Calculated properties

According to PBEsol+DMFT at 600 K with a fixed double counting, FePd (iron palladium) [#141] (double counting: fixed, bands: pbesol, kelvin: 600) has a magnetic-ion contribution to the states at the poorer edge of the DMFT gap (0 if there is no gap or a wide band sets it) of 0.00 % and a mean persistent Fe moment (DMFT) of 2.75 μ_B. According to r²SCAN, LuFeBC [Pmc21] has a total magnetic moment per atom of 0.51 Bohr magnetons per atom. According to HSE, LiO2 (lithium superoxide) [#66] has a formation energy per atom of -0.90 eV atom⁻¹. According to r2SCAN+U, the magnesium vanadium oxide Mg3V5O8 [#131] has a largest altermagnetic splitting between spin-up and spin-down bands of 0.46 eV, an average AM spin splitting of 0.068 eV and an E(lowest non-altermagnetic order) − E(lowest altermagnetic order) of 9.4 meV per magnetic atom.